DFT results

Sr2AlTaO6 (P4/mmm, #123) by SevenNet-0 (machine-learned potential) => formation energy -3.06 eV/atom